Calculated properties

Zr(SeO4)2 [Pnma] by r2SCAN -> DOS effective mass m_d* of the conduction band 0.90 m_0, CB effective density of states at 300 K 2.1e+19 cm⁻³, energy difference between the first and second conduction bands 0.15 eV, effective mass of holes 3.4 m_0, valence-band density-of-states effective mass 3.7 m_0, valence band effective density of states N_v at 300 K 1.8e+20 cm⁻³
PZT 50/50 (Pb2ZrTiO6) [Cm] by r2SCAN -> DOS effective mass m_d* of the conduction band 3.0 m_0, CB effective density of states at 300 K 1.3e+20 cm⁻³, energy difference between the first and second conduction bands 0.00 eV, effective mass of holes 0.64 m_0, valence-band density-of-states effective mass 0.70 m_0, valence band effective density of states N_v at 300 K 1.5e+19 cm⁻³
Cu4SnP10 [R3m] by r2SCAN -> DOS effective mass m_d* of the conduction band 0.22 m_0, CB effective density of states at 300 K 2.6e+18 cm⁻³, energy difference between the first and second conduction bands 0.83 eV, effective mass of holes 0.58 m_0, valence-band density-of-states effective mass 0.55 m_0, valence band effective density of states N_v at 300 K 1e+19 cm⁻³
BiMn2ScO6 [R3] by r2SCAN+U -> DOS effective mass m_d* of the conduction band 2.1 m_0, CB effective density of states at 300 K 7.7e+19 cm⁻³, energy offset of the next same-spin conduction band 0.92 eV, separation between the spin-up and spin-down conduction band minima 1.56 eV, effective mass of holes 0.89 m_0, valence-band density-of-states effective mass 1.8 m_0
Mg2FeNbO6 [R3] by r2SCAN+U -> DOS effective mass m_d* of the conduction band 21 m_0, CB effective density of states at 300 K 2.4e+21 cm⁻³, energy offset of the next same-spin conduction band 0.01 eV, effective mass of holes 4.3 m_0, valence-band density-of-states effective mass 4.9 m_0, valence band effective density of states N_v at 300 K 2.7e+20 cm⁻³
CsFeF3 [Cmmm] by r2SCAN+U -> DOS effective mass m_d* of the conduction band 19 m_0, CB effective density of states at 300 K 2e+21 cm⁻³, energy offset of the next same-spin conduction band 0.16 eV, valence-band density-of-states effective mass 30 m_0, valence band effective density of states N_v at 300 K 4e+21 cm⁻³, valence-band separation E_v1 − E_v2 within the VBM spin channel 1.96 eV
HP-potassium triborate [C2/c] by r2SCAN -> DOS effective mass m_d* of the conduction band 0.65 m_0, CB effective density of states at 300 K 1.3e+19 cm⁻³, energy difference between the first and second conduction bands 0.92 eV, effective mass of holes 5.6 m_0, valence-band density-of-states effective mass 5.5 m_0, valence band effective density of states N_v at 300 K 3.3e+20 cm⁻³
P2S7 [P-1] by r2SCAN+rVV10 -> DOS effective mass m_d* of the conduction band 2.3 m_0, CB effective density of states at 300 K 8.8e+19 cm⁻³, energy difference between the first and second conduction bands 0.10 eV, effective mass of holes 2.1 m_0, valence-band density-of-states effective mass 3.4 m_0, valence band effective density of states N_v at 300 K 1.6e+20 cm⁻³
C9H18Cl4N3O2P3 [P-1] by r2SCAN+rVV10 -> DOS effective mass m_d* of the conduction band 5.5 m_0, CB effective density of states at 300 K 3.2e+20 cm⁻³, energy difference between the first and second conduction bands 0.00 eV, effective mass of holes 23 m_0, valence-band density-of-states effective mass 13 m_0, valence band effective density of states N_v at 300 K 1.2e+21 cm⁻³
Mg4N2S [Cmcm] by r2SCAN -> DOS effective mass m_d* of the conduction band 0.23 m_0, CB effective density of states at 300 K 2.7e+18 cm⁻³, energy difference between the first and second conduction bands 0.10 eV, effective mass of holes 1.0 m_0, valence-band density-of-states effective mass 3.5 m_0, valence band effective density of states N_v at 300 K 1.6e+20 cm⁻³
SrAgAs [P6_3/mmc] by r2SCAN -> DOS effective mass m_d* of the conduction band 0.039 m_0, CB effective density of states at 300 K 2e+17 cm⁻³, energy difference between the first and second conduction bands 0.58 eV, effective mass of holes 0.17 m_0, valence-band density-of-states effective mass 0.34 m_0, valence band effective density of states N_v at 300 K 5.1e+18 cm⁻³
Ce2Br5 [P21/m] by r2SCAN+U -> DOS effective mass m_d* of the conduction band 15 m_0, CB effective density of states at 300 K 1.4e+21 cm⁻³, energy offset of the next same-spin conduction band 0.00 eV, separation between the spin-up and spin-down conduction band minima 0.35 eV, effective mass of holes 4.7 m_0, valence-band density-of-states effective mass 2.7 m_0
Gd4O4(BO3)Cl [P2_1/c] by r2SCAN -> DOS effective mass m_d* of the conduction band 11 m_0, CB effective density of states at 300 K 9.2e+20 cm⁻³, energy offset of the next same-spin conduction band 0.00 eV, effective mass of holes 6.2 m_0, valence-band density-of-states effective mass 7.5 m_0, valence band effective density of states N_v at 300 K 5.1e+20 cm⁻³
Cs3AuSe2 [R-3c] by r2SCAN+rVV10 -> DOS effective mass m_d* of the conduction band 0.47 m_0, CB effective density of states at 300 K 8.1e+18 cm⁻³, energy difference between the first and second conduction bands 0.82 eV, effective mass of holes 2.4 m_0, valence-band density-of-states effective mass 3.5 m_0, valence band effective density of states N_v at 300 K 1.7e+20 cm⁻³
CsPrW2O8 [C2/c] by r2SCAN -> DOS effective mass m_d* of the conduction band 5.7 m_0, CB effective density of states at 300 K 3.4e+20 cm⁻³, energy difference between the first and second conduction bands 0.06 eV, effective mass of holes 3.6 m_0, valence-band density-of-states effective mass 4.4 m_0, valence band effective density of states N_v at 300 K 2.3e+20 cm⁻³
CaZr2IrO8 [Cmmm] by r2SCAN -> DOS effective mass m_d* of the conduction band 8.2 m_0, CB effective density of states at 300 K 5.8e+20 cm⁻³, energy offset of the next same-spin conduction band 0.19 eV, effective mass of holes 1.4 m_0, valence-band density-of-states effective mass 4.0 m_0, valence band effective density of states N_v at 300 K 2e+20 cm⁻³
CuNi9O10 [P-1] by r2SCAN+U -> DOS effective mass m_d* of the conduction band 4.0 m_0, CB effective density of states at 300 K 2e+20 cm⁻³, energy offset of the next same-spin conduction band 1.83 eV, separation between the spin-up and spin-down conduction band minima 1.75 eV, effective mass of holes 8.5 m_0, valence-band density-of-states effective mass 8.1 m_0
Mo2Te3Se [P3m1] by r2SCAN+rVV10 -> DOS effective mass m_d* of the conduction band 2.3 m_0, CB effective density of states at 300 K 8.9e+19 cm⁻³, energy difference between the first and second conduction bands 0.45 eV, effective mass of holes 1.6 m_0, valence-band density-of-states effective mass 1.9 m_0, valence band effective density of states N_v at 300 K 6.8e+19 cm⁻³
Cs2Ce2PaS6 [C2/m] by r2SCAN+rVV10 -> DOS effective mass m_d* of the conduction band 12 m_0, CB effective density of states at 300 K 1e+21 cm⁻³, energy offset of the next same-spin conduction band 0.00 eV, separation between the spin-up and spin-down conduction band minima 0.26 eV, effective mass of holes 15 m_0, valence-band density-of-states effective mass 7.1 m_0
KSmP4O12 [C2/c] by r2SCAN -> DOS effective mass m_d* of the conduction band 0.52 m_0, CB effective density of states at 300 K 9.5e+18 cm⁻³, energy difference between the first and second conduction bands 0.37 eV, effective mass of holes 7.2 m_0, valence-band density-of-states effective mass 8.7 m_0, valence band effective density of states N_v at 300 K 6.5e+20 cm⁻³
C22H28Br2N4O2PtS2 [P-1] by r2SCAN+rVV10 -> DOS effective mass m_d* of the conduction band 4.9 m_0, CB effective density of states at 300 K 2.7e+20 cm⁻³, energy difference between the first and second conduction bands 0.13 eV, effective mass of holes 7.7 m_0, valence-band density-of-states effective mass 11 m_0, valence band effective density of states N_v at 300 K 9e+20 cm⁻³
Cs2BiPuO6 [Fm-3m] by r2SCAN -> DOS effective mass m_d* of the conduction band 22 m_0, CB effective density of states at 300 K 2.7e+21 cm⁻³, energy offset of the next same-spin conduction band 0.00 eV, effective mass of holes 2.6 m_0, valence-band density-of-states effective mass 2.4 m_0, valence band effective density of states N_v at 300 K 9.2e+19 cm⁻³
Rb2CdTiS4 [Pmmn] by r2SCAN+rVV10 -> DOS effective mass m_d* of the conduction band 1.8 m_0, CB effective density of states at 300 K 5.8e+19 cm⁻³, energy difference between the first and second conduction bands 0.04 eV, effective mass of holes 1.7 m_0, valence-band density-of-states effective mass 1.8 m_0, valence band effective density of states N_v at 300 K 5.9e+19 cm⁻³
NaNiRhCl6 [P-31c] by r2SCAN+U -> DOS effective mass m_d* of the conduction band 16 m_0, CB effective density of states at 300 K 1.6e+21 cm⁻³, energy offset of the next same-spin conduction band 0.00 eV, separation between the spin-up and spin-down conduction band minima 0.01 eV, effective mass of holes 4.9 m_0, valence-band density-of-states effective mass 9.2 m_0